Compound, Symmetry, System, Functional, Result
tetragonal BeZnSi₂As₄, "I-4, #82", at a temperature of 600 K, r²SCAN, size of cubic forces relative to harmonic forces in per cent for classical thermal motion 21; percentage of the inverse lifetime of heat-carrying phonons due to four-phonon collisions 15; percentage of lattice thermal conductivity from wave-like tunnelling 1
Ba3Sr2CaO6, C2/m, at 300 K, r²SCAN, size of cubic forces relative to harmonic forces in per cent for classical thermal motion 17; percentage of the inverse lifetime of heat-carrying phonons due to four-phonon collisions 12; percentage of lattice thermal conductivity from wave-like tunnelling 19
TiRh3, Pm-3m, at 300 K, r²SCAN, size of cubic forces relative to harmonic forces in per cent for classical thermal motion 15; percentage of the inverse lifetime of heat-carrying phonons due to four-phonon collisions 17; percentage of lattice thermal conductivity from wave-like tunnelling 1
cubic IrPS, "P2₁3, #198", at a temperature of 300 K, r²SCAN, size of cubic forces relative to harmonic forces in per cent for classical thermal motion 9; percentage of the inverse lifetime of heat-carrying phonons due to four-phonon collisions 2; percentage of lattice thermal conductivity from wave-like tunnelling 0.00
monoclinic LaSbO₄ (lanthanum orthoantimonate), "P2₁/c, #14", at a temperature of 600 K, r²SCAN, size of cubic forces relative to harmonic forces in per cent for classical thermal motion 20; percentage of the inverse lifetime of heat-carrying phonons due to four-phonon collisions 13; percentage of lattice thermal conductivity from wave-like tunnelling 28
tetragonal Ag₂MgSnTe₄, "I-4, #82", at a temperature of 300 K, r²SCAN+rVV10, size of cubic forces relative to harmonic forces in per cent for classical thermal motion 23; percentage of the inverse lifetime of heat-carrying phonons due to four-phonon collisions 32; percentage of lattice thermal conductivity from wave-like tunnelling 7
MgZn2O3, Cc, at 600 K, r²SCAN, size of cubic forces relative to harmonic forces in per cent for classical thermal motion 29; percentage of the inverse lifetime of heat-carrying phonons due to four-phonon collisions 14
orthorhombic Sr₄N₂Se, "Cmcm, #63", at a temperature of 300 K, r²SCAN, size of cubic forces relative to harmonic forces in per cent for classical thermal motion 18; percentage of the inverse lifetime of heat-carrying phonons due to four-phonon collisions 23; percentage of lattice thermal conductivity from wave-like tunnelling 24
tetragonal GaTiSbO₆, "P4₂nm, #102", at a temperature of 600 K, r²SCAN, size of cubic forces relative to harmonic forces in per cent for classical thermal motion 19; percentage of the inverse lifetime of heat-carrying phonons due to four-phonon collisions 8; percentage of lattice thermal conductivity from wave-like tunnelling 15
trigonal CaMnTeO₆, "P312, #149", at a temperature of 300 K, r²SCAN+U, size of cubic forces relative to harmonic forces in per cent for classical thermal motion 13; percentage of the inverse lifetime of heat-carrying phonons due to four-phonon collisions 4; percentage of lattice thermal conductivity from wave-like tunnelling 1
monoclinic DyTiO₃Cl, "C2/m, #12", at a temperature of 600 K, r²SCAN, size of cubic forces relative to harmonic forces in per cent for classical thermal motion 21; percentage of the inverse lifetime of heat-carrying phonons due to four-phonon collisions 12; percentage of lattice thermal conductivity from wave-like tunnelling 26
gamma-CoV2O6, P-1, at 300 K, r²SCAN+U, size of cubic forces relative to harmonic forces in per cent for classical thermal motion 15; percentage of the inverse lifetime of heat-carrying phonons due to four-phonon collisions 7; percentage of lattice thermal conductivity from wave-like tunnelling 12
PbFCl-type zirconium oxysulfide, -, at a temperature of 600 K, r²SCAN, size of cubic forces relative to harmonic forces in per cent for classical thermal motion 15; percentage of the inverse lifetime of heat-carrying phonons due to four-phonon collisions 7; percentage of lattice thermal conductivity from wave-like tunnelling 4
iron metagermanate clinopyroxene, -, at a temperature of 300 K, r²SCAN+U, size of cubic forces relative to harmonic forces in per cent for classical thermal motion 15; percentage of the inverse lifetime of heat-carrying phonons due to four-phonon collisions 4; percentage of lattice thermal conductivity from wave-like tunnelling 6
monoclinic Na₂ZnSiO₄ (sodium zinc orthosilicate), "Pc, #7", at a temperature of 300 K, r²SCAN, size of cubic forces relative to harmonic forces in per cent for classical thermal motion 17; percentage of the inverse lifetime of heat-carrying phonons due to four-phonon collisions 11; percentage of lattice thermal conductivity from wave-like tunnelling 7
tetragonal Mg₂Cd₃Se₅, "I-4m2, #119", at a temperature of 300 K, r²SCAN+rVV10, size of cubic forces relative to harmonic forces in per cent for classical thermal motion 23; percentage of the inverse lifetime of heat-carrying phonons due to four-phonon collisions 25; percentage of lattice thermal conductivity from wave-like tunnelling 2
monoclinic KBiP₂S₆, "P2₁, #4", at a temperature of 300 K, r²SCAN, size of cubic forces relative to harmonic forces in per cent for classical thermal motion 16; percentage of the inverse lifetime of heat-carrying phonons due to four-phonon collisions 12; percentage of lattice thermal conductivity from wave-like tunnelling 28
MAB phase Mn2AlB2, Cmmm, at 300 K, r²SCAN, size of cubic forces relative to harmonic forces in per cent for classical thermal motion 14; percentage of the inverse lifetime of heat-carrying phonons due to four-phonon collisions 4; percentage of lattice thermal conductivity from wave-like tunnelling 0.00
hexagonal CaAgSb, "P6₃mc, #186", at a temperature of 300 K, r²SCAN+rVV10, size of cubic forces relative to harmonic forces in per cent for classical thermal motion 22; percentage of the inverse lifetime of heat-carrying phonons due to four-phonon collisions 18; percentage of lattice thermal conductivity from wave-like tunnelling 7
rhombohedral Ag₃VSeS₃, "R3m, #160", at a temperature of 300 K, r²SCAN+rVV10, size of cubic forces relative to harmonic forces in per cent for classical thermal motion 22; percentage of the inverse lifetime of heat-carrying phonons due to four-phonon collisions 46; percentage of lattice thermal conductivity from wave-like tunnelling 8
tetragonal Ga₂SeS₂, "I4₁md, #109", at a temperature of 300 K, r²SCAN+rVV10, size of cubic forces relative to harmonic forces in per cent for classical thermal motion 18; percentage of the inverse lifetime of heat-carrying phonons due to four-phonon collisions 19; percentage of lattice thermal conductivity from wave-like tunnelling 3
MgNiSiO₄ olivine, -, at a temperature of 600 K, r²SCAN+U, size of cubic forces relative to harmonic forces in per cent for classical thermal motion 19; percentage of the inverse lifetime of heat-carrying phonons due to four-phonon collisions 8; percentage of lattice thermal conductivity from wave-like tunnelling 12
monoclinic ZnGeN₂ (zinc germanium nitride), "P2₁/c, #14", at a temperature of 600 K, r²SCAN, size of cubic forces relative to harmonic forces in per cent for classical thermal motion 20; percentage of the inverse lifetime of heat-carrying phonons due to four-phonon collisions 9; percentage of lattice thermal conductivity from wave-like tunnelling 2
tetragonal LiNdTiO₄, "P4/nmm, #129", at a temperature of 300 K, r²SCAN, size of cubic forces relative to harmonic forces in per cent for classical thermal motion 14; percentage of the inverse lifetime of heat-carrying phonons due to four-phonon collisions 12; percentage of lattice thermal conductivity from wave-like tunnelling 13